Relaxed structures from a DFT study of Si2H6 adsorbed on Co/Si-terminated CoSi(100) precovered with 1.9 (Cp) per nm²

They can include metastable forms and reference structures, such as a clean host or a free molecule. Learned potentials proposed many of the starting structures, and made any amorphous part.

A slab (C15Co64H21Si66), relaxed in rev-vdW-DF2 with the first 64 atoms held:
166
Lattice="12.4992 0 0 0 12.4992 0 0 0 27.5" pbc="T T F"
Co 0 2.219 6
Co 6.25 2.219 6
Co 3.125 5.344 6
Co 9.374 5.344 6
Co 0 8.469 6
Co 6.25 8.469 6
Co 3.125 11.594 6
Co 9.374 11.594 6
Si 0.983 0 6.055
Si 7.232 0 6.055
Si 4.107 3.125 6.055
Si 10.357 3.125 6.055
Si 0.983 6.25 6.055
Si 7.232 6.25 6.055
Si 4.107 9.374 6.055
Si 10.357 9.374 6.055
Si 4.687 0.58 6.874
Si 10.937 0.58 6.874
Co 2.468 1.562 6.929
Co 8.718 1.562 6.929
Si 1.562 3.704 6.874
Si 7.812 3.704 6.874
Co 5.593 4.687 6.929
Co 11.842 4.687 6.929
Si 4.687 6.829 6.874
Si 10.937 6.829 6.874
Co 2.468 7.812 6.929
Co 8.718 7.812 6.929
Si 1.562 9.954 6.874
Si 7.812 9.954 6.874
Co 5.593 10.937 6.929
Co 11.842 10.937 6.929
Co 4.687 2.468 8.21
Co 10.937 2.468 8.21
Co 1.562 5.593 8.21
Co 7.812 5.593 8.21
Co 4.687 8.718 8.21
Co 10.937 8.718 8.21
Co 1.562 11.842 8.21
Co 7.812 11.842 8.21
Si 0.58 1.562 8.264
Si 6.829 1.562 8.264
Si 3.704 4.687 8.264
Si 9.954 4.687 8.264
Si 0.58 7.812 8.264
Si 6.829 7.812 8.264
Si 3.704 10.937 8.264
Si 9.954 10.937 8.264
Co 5.344 0 9.138
Co 11.594 0 9.138
Si 3.125 0.983 9.084
Si 9.374 0.983 9.084
Co 2.219 3.125 9.138
Co 8.469 3.125 9.138
Si 0 4.107 9.084
Si 6.25 4.107 9.084
Co 5.344 6.25 9.138
Co 11.594 6.25 9.138
Si 3.125 7.232 9.084
Si 9.374 7.232 9.084
Co 2.219 9.374 9.138
Co 8.469 9.374 9.138
Si 0 10.357 9.084
Si 6.25 10.357 9.084
Co 0.013 2.223 10.422
Co 6.26 2.223 10.419
Co 9.393 5.344 10.416
Co 3.132 5.353 10.425
Co 0.012 8.475 10.42
Co 6.263 8.476 10.417
Co 3.149 11.593 10.417
Co 9.394 11.596 10.418
Si 0.987 0.003 10.483
Si 7.233 0.005 10.488
Si 4.105 3.114 10.49
Si 10.36 3.116 10.496
Si 0.982 6.26 10.499
Si 7.235 6.257 10.487
Si 4.115 9.38 10.486
Si 10.357 9.365 10.491
Si 4.699 0.548 11.344
Si 10.952 0.551 11.346
Co 2.473 1.521 11.324
Co 8.726 1.524 11.316
Si 1.565 3.7 11.289
Si 7.821 3.699 11.269
Co 5.592 4.685 11.329
Co 11.853 4.682 11.346
Si 4.708 6.82 11.296
Si 10.95 6.8 11.343
Co 2.459 7.816 11.348
Co 8.727 7.777 11.316
Si 1.582 9.938 11.298
Si 7.821 9.945 11.285
Co 5.607 10.932 11.346
Co 11.85 10.929 11.331
Co 4.698 2.439 12.584
Co 10.949 2.435 12.591
Co 1.622 5.631 12.629
Co 7.856 5.617 12.587
Co 4.724 8.697 12.586
Co 10.952 8.691 12.588
Co 1.619 11.822 12.577
Co 7.871 11.866 12.593
Si 3.73 4.629 12.827
Si 9.976 4.675 12.836
Si 3.729 10.911 12.831
Si 9.98 10.932 12.83
Si 0.586 1.501 12.863
Si 6.837 1.506 12.855
Si 0.572 7.767 12.88
Si 6.848 7.776 12.87
Co 8.444 3.097 13.335
Co 2.188 3.086 13.351
Si 6.35 3.988 13.41
Co 8.459 9.343 13.352
Si 0.079 10.241 13.425
Si 0.098 4.007 13.454
Co 5.348 6.115 13.54
Si 3.214 7.161 13.464
Si 6.372 10.269 13.457
Si 3.159 0.95 13.576
Si 9.409 0.962 13.585
Co 11.634 6.104 13.566
Si 9.409 7.196 13.571
Co 2.238 9.285 13.56
Co 5.387 12.345 13.557
Co 11.663 12.326 13.566
H 5.826 5.525 14.881
H 2.042 9.888 14.955
C 4.421 12.241 15.448
C 10.683 12.162 15.43
C 10.665 5.948 15.455
C 9.598 0.692 15.57
C 3.335 0.77 15.57
H 10.547 4.88 15.634
Si 4.495 6.496 15.611
C 9.511 6.9 15.565
Si 2.906 8.466 15.591
H 10.491 11.104 15.608
H 4.23 11.187 15.641
C 11.924 0.316 15.666
C 5.659 0.4 15.667
C 11.851 6.691 15.699
H 0.326 6.254 15.918
H 8.541 6.548 15.933
H 0.354 12.295 15.902
H 6.591 12.385 15.894
H 8.64 0.395 16.012
H 2.378 0.484 16.02
C 5.375 1.773 16.048
C 4.023 1.981 16.04
C 11.639 1.681 16.08
C 10.288 1.887 16.079
C 11.465 8.035 16.086
C 10.1 8.142 16.072
H 3.523 2.931 16.237
H 12.399 2.42 16.334
H 6.134 2.519 16.286
H 9.779 2.824 16.308
H 3.766 5.358 16.264
H 12.166 8.829 16.343
H 9.519 9.041 16.286
H 3.964 9.289 16.266
H 5.394 7.11 16.65
H 1.893 8.095 16.631

A slab (C15Co64H21Si66), relaxed in rev-vdW-DF2 with the first 64 atoms held:
166
Lattice="12.4992 0 0 0 12.4992 0 0 0 27.5" pbc="T T F"
Co 0 2.219 6
Co 6.25 2.219 6
Co 3.125 5.344 6
Co 9.374 5.344 6
Co 0 8.469 6
Co 6.25 8.469 6
Co 3.125 11.594 6
Co 9.374 11.594 6
Si 0.983 0 6.055
Si 7.232 0 6.055
Si 4.107 3.125 6.055
Si 10.357 3.125 6.055
Si 0.983 6.25 6.055
Si 7.232 6.25 6.055
Si 4.107 9.374 6.055
Si 10.357 9.374 6.055
Si 4.687 0.58 6.874
Si 10.937 0.58 6.874
Co 2.468 1.562 6.929
Co 8.718 1.562 6.929
Si 1.562 3.704 6.874
Si 7.812 3.704 6.874
Co 5.593 4.687 6.929
Co 11.842 4.687 6.929
Si 4.687 6.829 6.874
Si 10.937 6.829 6.874
Co 2.468 7.812 6.929
Co 8.718 7.812 6.929
Si 1.562 9.954 6.874
Si 7.812 9.954 6.874
Co 5.593 10.937 6.929
Co 11.842 10.937 6.929
Co 4.687 2.468 8.21
Co 10.937 2.468 8.21
Co 1.562 5.593 8.21
Co 7.812 5.593 8.21
Co 4.687 8.718 8.21
Co 10.937 8.718 8.21
Co 1.562 11.842 8.21
Co 7.812 11.842 8.21
Si 0.58 1.562 8.264
Si 6.829 1.562 8.264
Si 3.704 4.687 8.264
Si 9.954 4.687 8.264
Si 0.58 7.812 8.264
Si 6.829 7.812 8.264
Si 3.704 10.937 8.264
Si 9.954 10.937 8.264
Co 5.344 0 9.138
Co 11.594 0 9.138
Si 3.125 0.983 9.084
Si 9.374 0.983 9.084
Co 2.219 3.125 9.138
Co 8.469 3.125 9.138
Si 0 4.107 9.084
Si 6.25 4.107 9.084
Co 5.344 6.25 9.138
Co 11.594 6.25 9.138
Si 3.125 7.232 9.084
Si 9.374 7.232 9.084
Co 2.219 9.374 9.138
Co 8.469 9.374 9.138
Si 0 10.357 9.084
Si 6.25 10.357 9.084
Co 0.013 2.213 10.41
Co 6.263 2.216 10.415
Co 3.141 5.347 10.415
Co 9.39 5.349 10.421
Co 0.018 8.487 10.425
Co 6.274 8.475 10.415
Co 3.129 11.595 10.424
Co 9.391 11.602 10.418
Si 4.107 3.127 10.489
Si 10.358 3.127 10.482
Si 7.236 6.241 10.493
Si 0.989 6.251 10.476
Si 4.111 9.381 10.486
Si 10.36 9.389 10.49
Si 0.981 12.485 10.512
Si 7.232 12.487 10.492
Si 4.686 0.566 11.282
Si 10.955 0.565 11.306
Co 2.461 1.563 11.346
Co 8.716 1.558 11.33
Si 1.571 3.692 11.308
Si 7.824 3.676 11.339
Co 5.605 4.646 11.312
Co 11.849 4.664 11.296
Si 4.708 6.821 11.272
Si 10.946 6.807 11.299
Co 2.49 7.8 11.316
Co 8.721 7.802 11.343
Si 1.578 9.924 11.349
Si 7.832 9.926 11.346
Co 5.605 10.9 11.323
Co 11.834 10.927 11.378
Co 4.726 2.482 12.589
Co 10.983 2.47 12.586
Co 1.598 5.592 12.574
Co 7.833 5.562 12.585
Co 4.762 8.738 12.584
Co 10.982 8.71 12.575
Co 1.567 11.788 12.632
Co 7.839 11.819 12.592
Si 0.602 1.505 12.848
Si 6.841 1.553 12.827
Si 0.601 7.798 12.781
Si 6.87 7.8 12.847
Si 3.721 4.645 12.853
Si 9.968 4.639 12.875
Si 3.71 10.881 12.852
Si 9.971 10.887 12.875
Co 5.336 6.212 13.338
Si 3.212 0.893 13.448
Si 9.444 0.893 13.422
Si 0.06 4.076 13.433
Co 11.601 6.189 13.42
Si 3.253 7.135 13.415
Co 5.314 12.467 13.355
Co 2.216 3.009 13.545
Si 9.482 7.128 13.457
Co 2.276 9.21 13.55
Co 11.604 12.432 13.546
Co 8.513 2.982 13.559
Si 6.285 4.067 13.569
Co 8.534 9.236 13.566
Si 6.293 10.327 13.574
Si 0.038 10.247 13.67
H 2.69 3.533 14.903
H 11.137 11.992 14.917
C 7.567 2.858 15.458
C 7.584 9.099 15.457
C 1.715 9.748 15.463
Si 12.163 0.853 15.605
H 7.452 1.792 15.648
C 6.412 3.809 15.568
C 2.206 8.417 15.618
C 0.206 9.7 15.582
C 6.431 10.054 15.571
Si 1.547 2.373 15.657
C 8.754 3.605 15.682
H 7.466 8.034 15.658
C 8.772 9.847 15.679
H 2.273 10.649 15.725
H 9.732 3.172 15.892
C 1.062 7.557 15.928
H 3.222 8.19 15.946
C 12.415 8.297 15.915
H 9.748 9.416 15.897
H 5.45 3.458 15.957
H 5.471 9.703 15.964
C 8.371 4.952 16.057
C 7.005 5.059 16.052
H 1.13 6.485 16.117
H 11.413 7.903 16.091
C 8.39 11.193 16.071
C 7.025 11.299 16.07
H 11.014 1.609 16.222
H 12.238 10.461 16.221
H 9.076 5.747 16.301
H 6.426 5.96 16.263
H 9.093 11.986 16.328
H 6.447 12.198 16.289
H 2.58 1.641 16.479
H 1.06 3.478 16.567
H 0.05 12.394 16.709

A slab (C15Co64H21Si66), relaxed in rev-vdW-DF2 with the first 64 atoms held:
166
Lattice="12.4992 0 0 0 12.4992 0 0 0 27.5" pbc="T T F"
Co 0 2.219 6
Co 6.25 2.219 6
Co 3.125 5.344 6
Co 9.374 5.344 6
Co 0 8.469 6
Co 6.25 8.469 6
Co 3.125 11.594 6
Co 9.374 11.594 6
Si 0.983 0 6.055
Si 7.232 0 6.055
Si 4.107 3.125 6.055
Si 10.357 3.125 6.055
Si 0.983 6.25 6.055
Si 7.232 6.25 6.055
Si 4.107 9.374 6.055
Si 10.357 9.374 6.055
Si 4.687 0.58 6.874
Si 10.937 0.58 6.874
Co 2.468 1.562 6.929
Co 8.718 1.562 6.929
Si 1.562 3.704 6.874
Si 7.812 3.704 6.874
Co 5.593 4.687 6.929
Co 11.842 4.687 6.929
Si 4.687 6.829 6.874
Si 10.937 6.829 6.874
Co 2.468 7.812 6.929
Co 8.718 7.812 6.929
Si 1.562 9.954 6.874
Si 7.812 9.954 6.874
Co 5.593 10.937 6.929
Co 11.842 10.937 6.929
Co 4.687 2.468 8.21
Co 10.937 2.468 8.21
Co 1.562 5.593 8.21
Co 7.812 5.593 8.21
Co 4.687 8.718 8.21
Co 10.937 8.718 8.21
Co 1.562 11.842 8.21
Co 7.812 11.842 8.21
Si 0.58 1.562 8.264
Si 6.829 1.562 8.264
Si 3.704 4.687 8.264
Si 9.954 4.687 8.264
Si 0.58 7.812 8.264
Si 6.829 7.812 8.264
Si 3.704 10.937 8.264
Si 9.954 10.937 8.264
Co 5.344 0 9.138
Co 11.594 0 9.138
Si 3.125 0.983 9.084
Si 9.374 0.983 9.084
Co 2.219 3.125 9.138
Co 8.469 3.125 9.138
Si 0 4.107 9.084
Si 6.25 4.107 9.084
Co 5.344 6.25 9.138
Co 11.594 6.25 9.138
Si 3.125 7.232 9.084
Si 9.374 7.232 9.084
Co 2.219 9.374 9.138
Co 8.469 9.374 9.138
Si 0 10.357 9.084
Si 6.25 10.357 9.084
Co 0.008 2.226 10.413
Co 6.267 2.222 10.421
Co 3.138 5.341 10.412
Co 9.391 5.34 10.417
Co 0.016 8.475 10.423
Co 6.267 8.477 10.418
Co 3.145 11.602 10.424
Co 9.393 11.596 10.415
Si 0.982 0.003 10.486
Si 4.115 3.131 10.483
Si 10.355 3.111 10.495
Si 0.983 6.251 10.484
Si 7.234 6.253 10.488
Si 4.118 9.382 10.485
Si 10.356 9.369 10.495
Si 7.235 12.492 10.505
Si 10.949 0.547 11.345
Si 4.719 0.564 11.311
Co 8.73 1.52 11.332
Co 2.454 1.567 11.321
Si 1.577 3.69 11.302
Si 7.819 3.691 11.286
Co 5.592 4.695 11.345
Co 11.847 4.675 11.337
Si 4.699 6.815 11.308
Si 10.954 6.795 11.341
Co 2.473 7.785 11.294
Co 8.73 7.769 11.315
Si 1.577 9.933 11.301
Si 7.816 9.946 11.288
Co 11.85 10.923 11.346
Co 5.614 10.919 11.367
Co 10.96 2.438 12.593
Co 4.724 2.475 12.586
Co 1.609 5.581 12.592
Co 7.861 5.612 12.589
Co 4.719 8.697 12.569
Co 10.963 8.681 12.578
Co 1.619 11.845 12.59
Co 7.853 11.846 12.615
Si 9.972 4.674 12.829
Si 3.74 10.888 12.81
Si 0.59 1.512 12.854
Si 6.836 1.516 12.851
Si 3.722 4.638 12.857
Si 0.594 7.754 12.873
Si 6.839 7.793 12.857
Si 9.983 10.938 12.854
Co 8.489 9.328 13.323
Si 3.208 0.905 13.4
Co 8.446 3.09 13.362
Si 0.082 3.996 13.435
Si 6.357 4.035 13.45
Si 3.182 7.189 13.429
Co 2.223 9.303 13.418
Si 0.113 10.244 13.457
Co 5.299 12.427 13.539
Si 9.419 0.941 13.6
Co 2.253 3.007 13.551
Co 5.343 6.132 13.559
Co 11.65 6.09 13.562
Si 9.42 7.19 13.568
Si 6.365 10.249 13.62
Co 11.671 12.351 13.554
H 1.844 2.47 14.907
H 5.796 6.667 14.922
C 10.695 5.962 15.453
C 5.909 11.873 15.509
C 10.77 12.221 15.459
C 9.638 0.698 15.598
Si 2.925 3.785 15.628
H 10.556 4.897 15.638
C 9.558 6.935 15.564
C 5.996 10.376 15.588
H 6.761 0.029 15.676
C 11.977 0.446 15.656
Si 4.673 5.472 15.664
C 11.898 6.68 15.684
H 10.635 11.16 15.666
C 4.563 12.242 15.731
H 0.365 6.224 15.903
H 0.449 12.494 15.856
H 4.243 0.747 16.007
H 8.594 6.6 15.963
C 4.647 9.948 15.973
C 3.809 11.029 16.021
H 8.702 0.36 16.056
C 11.628 1.8 16.06
C 10.268 1.932 16.084
C 11.542 8.035 16.062
C 10.179 8.171 16.053
H 4.36 8.908 16.123
H 6.851 9.924 16.109
H 2.739 10.999 16.228
H 12.351 2.576 16.311
H 9.71 2.84 16.32
H 12.262 8.815 16.309
H 9.622 9.086 16.266
H 1.793 4.393 16.422
H 4.046 6.561 16.506
H 3.487 2.739 16.563
H 5.729 4.872 16.557

A slab (C15Co64H21Si66), relaxed in rev-vdW-DF2 with the first 64 atoms held:
166
Lattice="12.4992 0 0 0 12.4992 0 0 0 27.5" pbc="T T F"
Co 0 2.219 6
Co 6.25 2.219 6
Co 3.125 5.344 6
Co 9.374 5.344 6
Co 0 8.469 6
Co 6.25 8.469 6
Co 3.125 11.594 6
Co 9.374 11.594 6
Si 0.983 0 6.055
Si 7.232 0 6.055
Si 4.107 3.125 6.055
Si 10.357 3.125 6.055
Si 0.983 6.25 6.055
Si 7.232 6.25 6.055
Si 4.107 9.374 6.055
Si 10.357 9.374 6.055
Si 4.687 0.58 6.874
Si 10.937 0.58 6.874
Co 2.468 1.562 6.929
Co 8.718 1.562 6.929
Si 1.562 3.704 6.874
Si 7.812 3.704 6.874
Co 5.593 4.687 6.929
Co 11.842 4.687 6.929
Si 4.687 6.829 6.874
Si 10.937 6.829 6.874
Co 2.468 7.812 6.929
Co 8.718 7.812 6.929
Si 1.562 9.954 6.874
Si 7.812 9.954 6.874
Co 5.593 10.937 6.929
Co 11.842 10.937 6.929
Co 4.687 2.468 8.21
Co 10.937 2.468 8.21
Co 1.562 5.593 8.21
Co 7.812 5.593 8.21
Co 4.687 8.718 8.21
Co 10.937 8.718 8.21
Co 1.562 11.842 8.21
Co 7.812 11.842 8.21
Si 0.58 1.562 8.264
Si 6.829 1.562 8.264
Si 3.704 4.687 8.264
Si 9.954 4.687 8.264
Si 0.58 7.812 8.264
Si 6.829 7.812 8.264
Si 3.704 10.937 8.264
Si 9.954 10.937 8.264
Co 5.344 0 9.138
Co 11.594 0 9.138
Si 3.125 0.983 9.084
Si 9.374 0.983 9.084
Co 2.219 3.125 9.138
Co 8.469 3.125 9.138
Si 0 4.107 9.084
Si 6.25 4.107 9.084
Co 5.344 6.25 9.138
Co 11.594 6.25 9.138
Si 3.125 7.232 9.084
Si 9.374 7.232 9.084
Co 2.219 9.374 9.138
Co 8.469 9.374 9.138
Si 0 10.357 9.084
Si 6.25 10.357 9.084
Co 0.012 2.219 10.423
Co 6.261 2.214 10.416
Co 3.142 5.353 10.422
Co 9.389 5.355 10.417
Co 0.009 8.475 10.417
Co 6.274 8.477 10.424
Co 3.141 11.594 10.411
Co 9.396 11.593 10.419
Si 0.982 0.001 10.481
Si 7.237 0.007 10.478
Si 4.106 3.113 10.491
Si 10.354 3.115 10.492
Si 0.987 6.257 10.489
Si 7.242 6.257 10.496
Si 4.116 9.379 10.483
Si 10.36 9.364 10.505
Si 10.945 0.546 11.346
Si 4.696 0.553 11.336
Co 2.471 1.515 11.323
Co 8.72 1.53 11.32
Si 1.575 3.692 11.279
Si 7.81 3.698 11.28
Co 5.602 4.659 11.303
Co 11.837 4.678 11.328
Si 4.707 6.812 11.302
Si 10.952 6.808 11.329
Co 2.474 7.813 11.348
Si 1.581 9.936 11.299
Si 7.846 9.941 11.308
Co 5.597 10.942 11.32
Co 11.844 10.929 11.34
Co 8.743 7.794 11.374
Co 4.696 2.439 12.585
Co 10.947 2.437 12.585
Co 1.621 5.605 12.589
Co 7.865 5.605 12.594
Co 4.744 8.728 12.59
Co 10.958 8.682 12.624
Co 1.606 11.821 12.574
Co 7.86 11.862 12.576
Si 0.589 7.764 12.841
Si 6.868 7.791 12.811
Si 3.715 10.911 12.826
Si 9.954 10.911 12.83
Si 0.582 1.49 12.851
Si 6.83 1.52 12.864
Si 3.744 4.654 12.873
Si 9.991 4.666 12.859
Co 2.193 3.079 13.347
Co 8.438 3.1 13.346
Si 0.098 3.983 13.41
Si 6.33 4.039 13.437
Co 5.357 6.19 13.416
Si 0.083 10.254 13.429
Si 6.356 10.289 13.408
Co 11.686 6.106 13.546
Si 3.255 7.156 13.464
Co 2.24 9.249 13.541
Co 8.45 9.324 13.542
Si 3.155 0.935 13.574
Si 9.401 0.96 13.578
Si 9.46 7.113 13.649
Co 5.385 12.342 13.553
Co 11.643 12.33 13.569
H 11.289 5.594 14.915
H 2.639 9.813 14.906
C 4.434 12.202 15.435
C 9.07 8.706 15.482
C 10.671 12.234 15.453
C 3.332 0.718 15.564
C 9.6 0.779 15.572
Si 0.163 6.61 15.591
C 8.954 7.21 15.567
Si 1.507 8.617 15.632
H 4.253 11.144 15.631
C 5.661 0.382 15.659
C 11.921 0.373 15.668
H 10.016 9.21 15.676
C 7.781 9.262 15.682
H 10.469 11.185 15.657
C 7.546 6.977 15.926
H 0.342 12.34 15.906
H 6.605 12.387 15.886
H 2.381 0.412 16.013
H 8.644 0.513 16.036
C 11.659 1.754 16.037
C 4.003 1.934 16.047
C 10.311 1.983 16.03
C 6.87 8.161 15.991
H 7.605 10.296 15.983
C 5.356 1.747 16.053
H 1.077 5.516 16.076
H 7.115 5.988 16.077
H 9.825 2.941 16.221
H 9.712 6.678 16.157
H 5.805 8.278 16.198
H 0.567 9.645 16.23
H 6.105 2.502 16.294
H 12.429 2.491 16.267
H 3.486 2.874 16.252
H 2.508 8.349 16.729
H 11.744 6.854 16.771

A slab (C15Co64H21Si66), relaxed in rev-vdW-DF2 with the first 64 atoms held:
166
Lattice="12.4992 0 0 0 12.4992 0 0 0 27.5" pbc="T T F"
Co 0 2.219 6
Co 6.25 2.219 6
Co 3.125 5.344 6
Co 9.374 5.344 6
Co 0 8.469 6
Co 6.25 8.469 6
Co 3.125 11.594 6
Co 9.374 11.594 6
Si 0.983 0 6.055
Si 7.232 0 6.055
Si 4.107 3.125 6.055
Si 10.357 3.125 6.055
Si 0.983 6.25 6.055
Si 7.232 6.25 6.055
Si 4.107 9.374 6.055
Si 10.357 9.374 6.055
Si 4.687 0.58 6.874
Si 10.937 0.58 6.874
Co 2.468 1.562 6.929
Co 8.718 1.562 6.929
Si 1.562 3.704 6.874
Si 7.812 3.704 6.874
Co 5.593 4.687 6.929
Co 11.842 4.687 6.929
Si 4.687 6.829 6.874
Si 10.937 6.829 6.874
Co 2.468 7.812 6.929
Co 8.718 7.812 6.929
Si 1.562 9.954 6.874
Si 7.812 9.954 6.874
Co 5.593 10.937 6.929
Co 11.842 10.937 6.929
Co 4.687 2.468 8.21
Co 10.937 2.468 8.21
Co 1.562 5.593 8.21
Co 7.812 5.593 8.21
Co 4.687 8.718 8.21
Co 10.937 8.718 8.21
Co 1.562 11.842 8.21
Co 7.812 11.842 8.21
Si 0.58 1.562 8.264
Si 6.829 1.562 8.264
Si 3.704 4.687 8.264
Si 9.954 4.687 8.264
Si 0.58 7.812 8.264
Si 6.829 7.812 8.264
Si 3.704 10.937 8.264
Si 9.954 10.937 8.264
Co 5.344 0 9.138
Co 11.594 0 9.138
Si 3.125 0.983 9.084
Si 9.374 0.983 9.084
Co 2.219 3.125 9.138
Co 8.469 3.125 9.138
Si 0 4.107 9.084
Si 6.25 4.107 9.084
Co 5.344 6.25 9.138
Co 11.594 6.25 9.138
Si 3.125 7.232 9.084
Si 9.374 7.232 9.084
Co 2.219 9.374 9.138
Co 8.469 9.374 9.138
Si 0 10.357 9.084
Si 6.25 10.357 9.084
Co 0.011 2.222 10.421
Co 6.261 2.215 10.418
Co 3.138 5.34 10.422
Co 9.386 5.347 10.418
Co 0.016 8.477 10.421
Co 6.262 8.478 10.426
Co 3.144 11.596 10.418
Co 9.4 11.6 10.419
Si 0.984 0.001 10.491
Si 7.237 0.01 10.486
Si 4.106 3.113 10.492
Si 10.355 3.115 10.492
Si 0.981 6.254 10.486
Si 7.232 6.251 10.496
Si 4.112 9.376 10.494
Si 10.363 9.368 10.492
Si 4.701 0.555 11.344
Co 2.473 1.522 11.321
Co 8.723 1.536 11.32
Si 1.569 3.696 11.282
Si 7.807 3.705 11.282
Co 5.605 4.664 11.303
Co 11.843 4.675 11.333
Si 4.693 6.82 11.305
Si 10.953 6.8 11.345
Co 2.486 7.777 11.3
Co 8.729 7.776 11.321
Si 1.578 9.935 11.296
Si 7.832 9.953 11.278
Co 5.608 10.938 11.333
Co 11.86 10.927 11.345
Si 10.955 0.552 11.351
Co 4.701 2.448 12.589
Co 10.947 2.444 12.59
Co 1.612 5.617 12.591
Co 7.865 5.629 12.615
Co 4.735 8.735 12.612
Co 10.96 8.692 12.584
Co 1.625 11.845 12.596
Co 7.882 11.877 12.588
Si 9.977 4.679 12.824
Si 3.732 10.926 12.827
Si 9.994 10.935 12.831
Si 0.585 1.512 12.859
Si 6.833 1.531 12.857
Si 3.74 4.665 12.856
Si 0.594 7.765 12.869
Si 6.864 7.796 12.853
Co 2.203 3.093 13.347
Co 8.476 9.352 13.346
Co 8.434 3.115 13.35
Si 0.103 4 13.437
Si 6.329 4.056 13.445
Co 5.338 6.195 13.409
Co 2.227 9.303 13.388
Si 6.385 10.285 13.429
Co 11.655 6.094 13.549
Si 3.22 7.188 13.461
Si 0.12 10.243 13.459
Si 3.164 0.959 13.583
Si 9.407 0.978 13.583
Si 9.433 7.208 13.592
Co 5.402 12.347 13.557
Co 11.661 12.338 13.564
C 10.722 5.943 15.444
C 4.429 12.183 15.437
C 10.679 12.17 15.433
C 3.346 0.715 15.573
C 9.583 0.687 15.567
H 10.553 4.881 15.62
C 9.615 6.949 15.585
H 4.235 11.125 15.617
H 10.5 11.109 15.607
C 5.669 0.338 15.662
C 11.91 0.338 15.676
C 11.95 6.623 15.664
H 0.406 6.139 15.865
H 0.347 12.33 15.904
H 6.604 12.323 15.879
H 2.387 0.424 16.015
H 8.62 0.383 15.99
H 8.651 6.638 16.004
C 5.389 1.706 16.063
C 11.608 1.698 16.09
C 4.039 1.917 16.062
C 10.254 1.888 16.085
C 11.639 7.983 16.069
C 10.282 8.159 16.079
H 7.24 9.717 16.06
H 12.358 2.447 16.347
H 6.151 2.45 16.296
H 9.732 2.819 16.312
H 3.54 2.867 16.262
H 12.385 8.74 16.309
H 9.761 9.092 16.297
Si 6.925 9.573 17.523
H 5.463 9.813 17.713
H 7.245 8.171 17.928
H 7.763 0.007 18.443
H 9.646 10.977 18.397
Si 8.201 11.112 18.753
H 8.041 10.874 20.218
